LiH3NBr (P21) by HSE06+D3 (remark: doubtful: two programs disagree under rev-vdW-DF2) -> angle between the a and c axes of the conventional cell 105.2 degrees, average nearest-neighbor distance at the 7-coordinate Br site 2.764 Å
Au4Cu3Hg (I4/mmm), keeping the Au4Cu3Zn lattice by DFT-HSE06 -> theoretical band gap 0.00 eV
ZrAg2Ga (Fm-3m) by PBEsol+SOC -> theoretical band gap 0.00 eV
BaCaAg4Ge2S8 (P222) by DFT-PBEsol (remark: doubtful: the gap is so narrow that the bands may be inverted) -> harmonic average of the effective mass of holes over crystal directions 0.364 m0